DFT results

r2SCAN run on MnC4N6 (Pnnm) finished: number of electrons in occupied 3d states per Mn atom = 5.2, centroid of the occupied Mn 3d PDOS (E_VBM = 0) = -1.87 eV, number of electrons in occupied 2p states per C atom = 1.8, centroid of the occupied C 2p PDOS (E_VBM = 0) = -5.15 eV, number of electrons in occupied 2p states per N atom = 3.5, centroid of the occupied N 2p PDOS (E_VBM = 0) = -4.52 eV